At the PBEsol on HSE06 geometries level, a substitutional Ni impurity at the Ti site in rutile titanium(IV) oxide (charge +1, spin 1/2, about C1 symmetry, nucleus: Ni with 6 O at 1.85 to 1.89 Å, part of the defect, 1.85 Å from the atom with the most spin) (remark: transition-metal guests' couplings missed their lab check; this charge is never the stable one; the ground state is unsure) shows an isotropic ⁶¹Ni hyperfine coupling a of 11.8 MHz and an axial ⁶¹Ni hyperfine coupling b (A∥ = a + 2b) of -4.44 MHz.